Relaxed structures from a DFT study of interstitial Li at the Ga core of the perfect 60° dislocation in GaAs (F-43m)

They can include metastable forms and reference structures, such as a clean host or a free molecule. Learned potentials proposed many of the starting structures, and made any amorphous part.

The defect in the dipole's cell (As288Ga288Li, charge +1), relaxed in r2SCAN:
577
Lattice="18.9511 -19.7375 -0.8986 22.6495 19.7375 0.508 0 0 16.0337" pbc="T T T"
As 24.817 -0.434 -0.227
As 23.014 -3.71 0.014
Ga 18.336 -2.881 -0.001
Ga 25.317 -2.87 0.017
Ga 23.182 -6.173 0.143
As 16.101 -3.755 0.087
As 20.652 -16.857 0.212
Ga 23.034 -16.023 0.208
As 23.194 -13.557 0.237
As 25.608 -10.276 0.232
Ga 20.932 -9.451 0.224
As 20.876 -6.992 0.164
As 27.955 -6.925 0.208
Ga 16.27 -6.194 0.225
As 30.316 -3.448 0.193
Ga 16.135 -16.024 0.276
As 16.279 -13.574 0.328
Ga 25.558 -12.767 0.253
Ga 18.587 -12.736 0.267
As 18.627 -10.282 0.268
Ga 27.954 -9.446 0.272
Ga 30.295 -6.008 0.279
Ga 14.072 -9.476 0.388
As 14.014 -7.056 0.392
Ga 11.646 -3.018 0.419
As 11.139 -0.644 0.387
As 11.787 -10.284 0.513
Ga 32.821 -2.771 0.525
Ga 9.476 -6.368 0.623
As 7.162 -7.046 0.727
As 9.472 -3.987 0.747
As 40.434 -0.441 0.673
Ga 35.934 0.474 0.722
As 33.446 -0.295 0.78
As 36.464 2.886 0.839
Ga 5.174 -2.855 0.878
Ga 1.213 0.447 1.05
Ga 32.131 3.991 1.016
Ga 34.446 7.05 0.963
As 5.713 -0.44 1.075
Ga 8.14 0.33 1.069
As 8.826 2.743 1.14
As 29.898 3.126 1.146
As 32.13 6.374 1.064
Ga 27.558 7.081 1.243
Ga 29.813 10.285 1.166
Ga 11.359 3.446 1.266
As 11.316 5.998 1.251
Ga 13.651 6.915 1.327
As 13.656 9.439 1.277
As 27.521 9.499 1.259
Ga 16.001 10.259 1.35
Ga 25.334 13.589 1.342
Ga 25.439 3.747 1.413
As 18.403 6.149 1.408
As 25.311 6.19 1.354
Ga 20.709 6.978 1.404
As 20.669 9.44 1.377
Ga 22.973 10.278 1.352
As 23.03 12.735 1.382
As 16.067 12.753 1.362
Ga 18.433 13.532 1.402
As 25.507 16.04 1.422
As 14.446 -0.546 1.545
As 16.251 2.831 1.462
As 23.207 2.86 1.504
Ga 18.552 3.683 1.491
As 18.648 15.996 1.486
Ga 21.019 16.858 1.47
Ga 16.674 0.383 1.668
Ga 23.613 0.422 1.734
As 21.36 -0.442 1.751
As 28.268 -0.358 1.774
As 19.52 -3.718 2.026
Ga 21.793 -2.882 1.988
As 26.6 -3.658 2.066
Ga 14.934 -2.93 2.073
Ga 28.94 -2.771 2.133
Ga 30.244 0.922 2.062
Ga 19.546 -16.017 2.224
Ga 22.045 -12.732 2.242
As 22.096 -10.267 2.23
Ga 24.426 -9.454 2.226
As 17.423 -7.013 2.229
As 24.39 -6.978 2.163
Ga 19.701 -6.172 2.161
Ga 26.715 -6.139 2.189
As 17.206 -16.88 2.263
As 19.714 -13.561 2.264
Ga 15.185 -12.723 2.349
As 29.118 -10.322 2.295
Ga 17.487 -9.457 2.278
As 31.473 -6.893 2.312
As 15.202 -10.291 2.377
Ga 12.873 -6.263 2.414
As 12.751 -3.851 2.402
Ga 10.641 -9.517 2.541
Ga 33.847 -6.131 2.459
As 34.008 -3.64 2.512
As 10.615 -7.12 2.6
Ga 36.445 -2.865 2.573
As 36.973 -0.437 2.696
Ga 39.361 0.428 2.683
Ga 6.075 -6.205 2.756
Ga 8.463 -3.095 2.793
As 6.16 -3.775 2.857
Ga 32.524 0.774 2.854
Ga 35.467 3.799 2.872
As 35.542 6.218 2.945
As 2.276 -0.415 3.049
As 33.17 3.111 2.987
As 9.051 -0.728 3.096
Ga 4.657 0.438 3.077
As 5.209 2.864 3.108
Ga 7.658 3.619 3.139
Ga 30.993 7.127 3.093
As 30.965 9.525 3.148
Ga 28.753 3.914 3.172
As 7.762 6.111 3.163
As 28.716 6.319 3.229
Ga 10.141 6.885 3.235
As 12.668 2.702 3.308
As 24.112 9.457 3.349
Ga 12.486 10.309 3.261
Ga 26.392 10.308 3.279
As 26.426 12.743 3.329
Ga 13.147 0.231 3.427
As 26.593 2.917 3.423
Ga 14.987 3.632 3.424
As 14.878 6.119 3.355
As 21.88 6.159 3.413
Ga 17.204 6.96 3.398
Ga 24.157 7.008 3.362
As 17.179 9.44 3.363
Ga 19.509 10.253 3.383
As 19.576 12.719 3.405
Ga 21.904 13.56 3.396
Ga 24.442 16.89 3.443
As 19.763 2.856 3.521
Ga 22.035 3.703 3.493
As 22.106 16.019 3.467
As 17.897 -0.448 3.72
Ga 20.155 0.41 3.713
Ga 27.036 0.503 3.727
As 24.82 -0.433 3.78
As 23.014 -3.71 4.022
Ga 18.336 -2.881 4.008
Ga 25.317 -2.87 4.026
As 16.101 -3.755 4.096
As 20.651 -16.858 4.22
Ga 23.032 -16.024 4.216
As 23.193 -13.557 4.245
As 25.609 -10.276 4.24
Ga 20.931 -9.452 4.232
As 20.876 -6.992 4.173
As 27.957 -6.922 4.217
Ga 16.27 -6.194 4.233
Ga 23.181 -6.173 4.151
As 30.332 -3.437 4.202
Ga 16.13 -16.029 4.28
As 16.279 -13.577 4.337
Ga 25.558 -12.767 4.261
Ga 18.585 -12.737 4.276
As 18.627 -10.283 4.276
Ga 27.954 -9.444 4.281
Ga 30.296 -5.997 4.284
Ga 14.072 -9.476 4.396
As 14.014 -7.056 4.4
Ga 11.646 -3.018 4.427
As 11.139 -0.644 4.396
As 11.788 -10.284 4.521
Ga 32.862 -2.741 4.509
Ga 9.476 -6.368 4.631
As 7.162 -7.046 4.735
As 40.432 -0.437 4.674
Ga 35.915 0.454 4.709
As 9.472 -3.986 4.755
As 33.504 -0.32 4.756
Ga 5.174 -2.855 4.887
As 36.465 2.871 4.851
Ga 32.133 3.986 5.027
Ga 34.446 7.05 4.972
As 5.712 -0.44 5.083
Ga 8.139 0.33 5.077
Ga 1.206 0.445 5.057
As 8.825 2.743 5.148
As 32.131 6.371 5.073
As 29.902 3.113 5.153
Ga 27.557 7.082 5.25
Ga 29.813 10.286 5.174
Ga 11.359 3.446 5.274
As 11.316 5.999 5.26
Ga 13.651 6.917 5.336
As 13.657 9.441 5.285
As 27.521 9.5 5.267
Ga 25.438 3.747 5.42
As 18.403 6.15 5.416
As 25.311 6.191 5.362
Ga 20.709 6.978 5.412
As 20.669 9.44 5.387
Ga 16 10.265 5.358
Ga 22.972 10.28 5.36
As 23.029 12.736 5.391
As 16.062 12.757 5.364
Ga 18.422 13.552 5.406
Ga 25.333 13.589 5.35
As 25.507 16.04 5.431
As 16.251 2.832 5.471
As 23.207 2.86 5.512
Ga 18.552 3.684 5.5
As 18.62 16.018 5.466
Ga 20.998 16.864 5.475
As 14.446 -0.546 5.553
Ga 16.674 0.384 5.676
Ga 23.614 0.422 5.74
As 21.36 -0.442 5.758
As 28.271 -0.355 5.783
As 19.519 -3.718 6.034
Ga 21.793 -2.882 5.996
As 26.601 -3.658 6.073
Ga 14.934 -2.93 6.082
Ga 28.941 -2.768 6.132
Ga 30.261 0.909 6.084
Ga 19.544 -16.019 6.232
As 22.096 -10.268 6.238
Ga 24.426 -9.454 6.234
As 17.423 -7.013 6.237
As 24.39 -6.978 6.171
Ga 19.701 -6.172 6.169
Ga 26.715 -6.138 6.196
As 17.206 -16.881 6.268
As 19.714 -13.562 6.272
Ga 22.045 -12.732 6.25
As 29.118 -10.321 6.303
Ga 17.487 -9.458 6.286
As 31.474 -6.889 6.318
Ga 15.185 -12.724 6.355
As 15.202 -10.292 6.385
Ga 12.873 -6.263 6.422
As 12.751 -3.851 6.41
Ga 10.641 -9.517 6.549
Ga 33.85 -6.125 6.462
As 34.012 -3.637 6.514
As 10.616 -7.12 6.608
Ga 36.449 -2.863 6.576
As 36.976 -0.434 6.693
Ga 39.359 0.425 6.685
Ga 6.075 -6.205 6.764
Ga 8.464 -3.095 6.802
Ga 32.566 0.739 6.798
As 6.161 -3.775 6.865
Ga 35.463 3.797 6.873
As 33.172 3.092 6.992
As 35.542 6.216 6.953
As 9.051 -0.728 7.104
As 2.274 -0.415 7.056
Ga 4.655 0.438 7.085
As 5.208 2.864 7.116
Ga 7.657 3.619 7.147
Ga 30.993 7.127 7.098
Ga 28.752 3.913 7.17
As 7.762 6.111 7.171
As 28.716 6.318 7.235
Ga 10.141 6.886 7.243
As 30.965 9.525 7.156
As 12.668 2.702 7.317
Ga 12.486 10.314 7.268
Ga 26.392 10.308 7.287
As 26.426 12.743 7.337
Ga 13.147 0.232 7.435
As 26.592 2.918 7.43
Ga 14.987 3.632 7.432
As 14.878 6.119 7.364
As 21.881 6.158 7.421
Ga 17.204 6.962 7.407
Ga 24.157 7.008 7.369
As 17.178 9.442 7.37
As 24.112 9.457 7.356
Ga 19.507 10.26 7.389
As 19.571 12.727 7.407
Ga 21.901 13.563 7.403
Ga 24.435 16.891 7.449
As 19.763 2.856 7.529
Ga 22.035 3.703 7.5
As 22.097 16.022 7.469
As 17.897 -0.448 7.728
Ga 20.155 0.41 7.721
Ga 27.031 0.502 7.728
As 24.816 -0.434 7.787
As 23.014 -3.71 8.03
Ga 18.336 -2.881 8.016
Ga 25.316 -2.87 8.031
As 16.101 -3.755 8.104
As 20.65 -16.858 8.227
Ga 23.032 -16.023 8.224
As 25.609 -10.276 8.249
Ga 20.931 -9.452 8.24
As 20.876 -6.992 8.181
As 27.957 -6.922 8.224
Ga 16.27 -6.194 8.241
Ga 23.181 -6.173 8.159
As 30.333 -3.435 8.207
Ga 16.13 -16.029 8.284
As 16.28 -13.578 8.344
As 23.193 -13.557 8.254
Ga 25.558 -12.767 8.269
Ga 18.585 -12.737 8.283
As 18.627 -10.284 8.285
Ga 27.954 -9.443 8.288
Ga 30.296 -5.995 8.289
Ga 14.072 -9.477 8.404
As 14.014 -7.056 8.409
Ga 11.646 -3.018 8.436
As 11.139 -0.644 8.404
As 11.788 -10.284 8.53
Ga 32.865 -2.743 8.508
Ga 9.476 -6.368 8.64
As 7.162 -7.046 8.744
As 40.431 -0.437 8.679
As 33.515 -0.322 8.745
Ga 35.922 0.452 8.704
As 9.472 -3.987 8.764
Ga 5.174 -2.855 8.894
As 36.466 2.871 8.854
Ga 32.134 3.986 9.022
Ga 34.446 7.05 8.978
As 5.713 -0.44 9.091
Ga 8.139 0.33 9.086
Ga 1.206 0.445 9.065
As 32.131 6.37 9.077
As 8.825 2.743 9.156
As 29.896 3.129 9.159
Ga 29.813 10.286 9.182
Ga 11.359 3.447 9.283
As 11.316 5.999 9.268
Ga 13.651 6.918 9.344
Ga 27.558 7.081 9.257
As 13.657 9.442 9.292
As 27.521 9.499 9.275
Ga 25.437 3.747 9.427
As 18.403 6.15 9.424
As 25.311 6.191 9.37
Ga 20.709 6.978 9.419
As 20.669 9.44 9.391
Ga 16 10.266 9.365
Ga 22.972 10.279 9.368
As 23.029 12.736 9.396
As 16.062 12.758 9.37
Ga 18.422 13.553 9.413
Ga 25.333 13.589 9.358
As 25.507 16.04 9.435
As 16.251 2.832 9.479
As 23.206 2.86 9.52
Ga 18.552 3.684 9.508
As 18.621 16.019 9.473
Ga 20.998 16.864 9.482
As 14.446 -0.546 9.561
Ga 16.674 0.383 9.685
Ga 23.612 0.422 9.747
As 21.359 -0.443 9.766
As 28.258 -0.358 9.788
As 19.519 -3.718 10.043
Ga 21.793 -2.882 10.004
As 26.6 -3.659 10.081
Ga 14.934 -2.93 10.09
Ga 28.939 -2.77 10.133
Ga 30.237 0.918 10.059
Ga 19.546 -16.017 10.239
As 22.096 -10.268 10.247
Ga 24.426 -9.455 10.242
As 17.423 -7.013 10.246
As 24.389 -6.978 10.179
Ga 19.7 -6.172 10.177
Ga 26.714 -6.14 10.203
As 17.206 -16.879 10.275
As 19.714 -13.561 10.28
Ga 22.045 -12.732 10.258
As 29.118 -10.321 10.311
Ga 17.487 -9.458 10.293
As 31.474 -6.891 10.324
Ga 15.185 -12.724 10.362
As 15.202 -10.292 10.393
Ga 12.873 -6.263 10.431
As 12.751 -3.851 10.419
Ga 33.848 -6.129 10.467
As 34.011 -3.638 10.52
Ga 10.641 -9.517 10.557
As 10.615 -7.12 10.617
Ga 36.444 -2.865 10.578
As 36.975 -0.437 10.695
Ga 39.362 0.429 10.689
Ga 32.548 0.771 10.736
Ga 6.075 -6.205 10.772
Ga 8.463 -3.095 10.81
As 6.16 -3.775 10.873
Ga 35.467 3.796 10.874
As 33.171 3.104 10.997
As 35.542 6.216 10.961
As 9.051 -0.728 11.112
As 2.276 -0.415 11.062
Ga 4.657 0.438 11.093
As 5.21 2.865 11.124
Ga 30.993 7.125 11.105
Ga 7.658 3.62 11.155
Ga 28.748 3.917 11.18
As 7.763 6.111 11.179
As 28.715 6.321 11.244
As 30.965 9.524 11.164
As 12.668 2.702 11.325
Ga 10.141 6.886 11.251
Ga 12.486 10.311 11.275
Ga 26.392 10.308 11.296
As 26.426 12.743 11.345
Ga 13.147 0.231 11.444
As 26.59 2.919 11.438
Ga 14.987 3.632 11.44
As 14.878 6.119 11.371
As 21.881 6.159 11.429
Ga 17.204 6.961 11.415
Ga 24.157 7.008 11.378
As 17.179 9.44 11.377
As 24.112 9.457 11.364
Ga 19.509 10.254 11.395
As 19.576 12.719 11.408
Ga 21.904 13.56 11.41
As 19.763 2.856 11.537
Ga 22.035 3.703 11.509
As 22.107 16.019 11.47
Ga 24.442 16.89 11.455
As 17.897 -0.448 11.737
Ga 20.155 0.41 11.73
Ga 27.026 0.504 11.736
As 24.813 -0.435 11.796
As 23.013 -3.71 12.039
Ga 18.336 -2.881 12.025
Ga 25.316 -2.87 12.04
As 16.101 -3.755 12.112
As 20.652 -16.856 12.235
Ga 23.035 -16.023 12.232
Ga 20.931 -9.452 12.249
As 20.876 -6.992 12.19
As 27.956 -6.923 12.233
Ga 16.27 -6.194 12.25
Ga 23.181 -6.173 12.168
As 30.324 -3.44 12.214
Ga 16.132 -16.025 12.288
As 23.194 -13.557 12.262
Ga 25.559 -12.767 12.278
Ga 18.586 -12.736 12.291
As 18.626 -10.283 12.293
As 25.609 -10.276 12.257
Ga 27.954 -9.445 12.297
Ga 30.295 -6.001 12.295
As 16.279 -13.575 12.352
Ga 14.072 -9.477 12.412
As 14.014 -7.057 12.417
Ga 11.646 -3.018 12.444
As 11.139 -0.644 12.412
As 11.787 -10.284 12.538
Ga 32.844 -2.748 12.502
Ga 9.476 -6.368 12.648
As 40.436 -0.439 12.681
As 33.447 -0.278 12.721
Ga 35.929 0.468 12.692
As 7.162 -7.046 12.752
As 9.472 -3.987 12.772
Ga 5.174 -2.855 12.903
As 36.464 2.879 12.866
Ga 32.133 3.984 13.034
Ga 34.445 7.05 12.986
As 5.713 -0.44 13.099
Ga 8.14 0.33 13.094
Ga 1.214 0.447 13.073
As 32.13 6.369 13.086
As 8.826 2.743 13.165
As 29.894 3.132 13.167
Ga 29.813 10.285 13.191
Ga 11.359 3.446 13.291
As 11.316 5.998 13.276
Ga 27.557 7.081 13.267
As 13.657 9.44 13.3
As 27.521 9.5 13.284
Ga 25.438 3.747 13.437
As 18.404 6.149 13.433
As 25.311 6.191 13.379
Ga 13.651 6.916 13.352
Ga 20.709 6.978 13.428
As 20.669 9.44 13.401
Ga 16.001 10.26 13.373
Ga 22.973 10.278 13.376
As 23.03 12.735 13.405
As 16.067 12.754 13.372
Ga 18.433 13.53 13.417
Ga 25.334 13.589 13.366
As 18.65 15.996 13.449
As 25.507 16.04 13.445
As 16.251 2.832 13.488
As 23.206 2.86 13.529
Ga 18.552 3.683 13.517
Ga 21.021 16.858 13.487
As 14.446 -0.546 13.57
Ga 16.674 0.383 13.694
As 21.36 -0.443 13.776
As 28.253 -0.362 13.795
Ga 23.612 0.422 13.758
Ga 21.793 -2.882 14.013
As 19.52 -3.718 14.051
As 26.599 -3.659 14.09
Ga 14.934 -2.931 14.099
Ga 28.937 -2.771 14.144
Ga 30.222 0.924 14.068
Ga 19.554 -16.013 14.248
As 24.39 -6.978 14.188
Ga 19.7 -6.172 14.186
Ga 26.715 -6.14 14.213
As 17.208 -16.862 14.285
As 19.715 -13.558 14.289
Ga 22.047 -12.731 14.267
As 22.096 -10.267 14.255
As 29.118 -10.322 14.32
Ga 17.487 -9.458 14.302
Ga 24.426 -9.454 14.251
As 17.423 -7.013 14.254
As 31.47 -6.893 14.334
Ga 15.184 -12.724 14.372
As 15.202 -10.292 14.401
Ga 12.872 -6.263 14.439
As 12.751 -3.851 14.427
Ga 33.853 -6.173 14.48
As 34.007 -3.659 14.532
Ga 10.64 -9.517 14.565
As 10.615 -7.121 14.625
Ga 36.553 -2.946 14.588
As 36.998 -0.447 14.708
Ga 39.423 0.447 14.703
Ga 6.075 -6.206 14.781
Ga 8.463 -3.095 14.818
Li 34.554 -1.145 14.758
Ga 32.498 0.782 14.83
As 6.16 -3.775 14.882
Ga 35.461 3.8 14.888
As 33.166 3.108 15.013
As 35.54 6.218 14.969
As 9.051 -0.729 15.12
As 2.277 -0.415 15.072
Ga 4.658 0.438 15.102
As 5.21 2.865 15.133
Ga 30.994 7.125 15.114
Ga 7.659 3.619 15.164
Ga 28.749 3.916 15.194
As 7.762 6.111 15.188
As 30.965 9.524 15.172
As 12.668 2.702 15.333
As 28.715 6.32 15.254
Ga 10.142 6.884 15.26
Ga 12.487 10.307 15.285
Ga 26.392 10.308 15.305
As 26.592 2.917 15.448
Ga 14.987 3.631 15.449
As 14.878 6.118 15.38
As 21.881 6.159 15.438
Ga 17.204 6.96 15.423
Ga 24.157 7.008 15.387
As 17.179 9.439 15.387
As 24.112 9.457 15.373
Ga 19.509 10.253 15.406
As 19.577 12.72 15.423
As 26.426 12.743 15.354
Ga 21.907 13.558 15.42
Ga 13.147 0.231 15.452
As 19.763 2.856 15.546
Ga 22.035 3.703 15.518
As 22.106 16.017 15.486
Ga 24.443 16.89 15.466
As 17.897 -0.448 15.746
Ga 20.155 0.409 15.739
Ga 27.031 0.503 15.752
